## RbK3Na2As2 (space group P3m1)
PET-OMat-S (machine-learned potential) results
atomic volume: 34.7 Å^3/atom

## YCuIn (space group P-62m)
DFT (PBEsol) results
atomic volume: 20.3 Å^3/atom

## PbGeGa2F10 (space group C2)
SevenNet-0 (machine-learned potential) results
atomic volume: 15.5 Å^3/atom

## La6RuTe5 (space group C2/m)
r2SCAN meta-GGA results
atomic volume: 33.7 Å^3/atom

## NbSn3S8 (space group C2/m)
rVV10 results
atomic volume: 23.1 Å^3/atom

## triclinic Cd₂Hg₂S₅TeZn₂ (space group No. 1)
HSE06 hybrid DFT results
atomic volume: 25.1 Å^3/atom

## triclinic Cd₂Hg₃S₆Se₂Zn₃ (space group No. 1)
DFT (PBEsol) results
atomic volume: 23.6 Å^3/atom

## triclinic Al₅GaV₄ (space group No. 2)
r2SCAN meta-GGA results
atomic volume: 14.3 Å^3/atom